Computed values

CuNb3O8 (C2/c, #15) by MACE-MPA-0 (machine-learned potential) -> G_VRH 41.32 GPa, Hill Young's modulus EH 111.2 GPa, Poisson's ratio (Voigt–Reuss–Hill average) 0.346, isotropic aggregate VP 5.738 km/s, isotropic aggregate VS 2.784 km/s, Debye characteristic temperature from elastic data 404.5 K